First-principles data

Formula & Space group & System & Theory & Ionization potential [eV] \\
\hline
Nb$_{2}$Ir$_{2}$InSb & I$\bar{4}$2d & (001)-oriented surface, terminated by Nb$_{2}$InSb over 2 Ir, from the bulk band edges & DFT (r2SCAN) & 4.42 \\
Ca$_{3}$MnN$_{3}$ & Cmcm & (001)-oriented surface, terminated by Ca$_{3}$MnN$_{3}$ over Ca$_{3}$MnN$_{3}$, from the bulk band edges & DFT (r2SCAN) & 3.15 \\